Computed values

With r2SCAN with semicore states, we obtain for an O atom (bonded to 2 Ga and 1 Zn at 1.84 to 2.01 Å) in low-density a-InGaZnO₄ (ρ = 5.53 g/cm³) (quenched structure 5, no defects) (remark: such values missed their lab check; a learned potential made the glass) a nuclear quadrupole coupling constant C_Q of ¹⁷O of 4.56 MHz.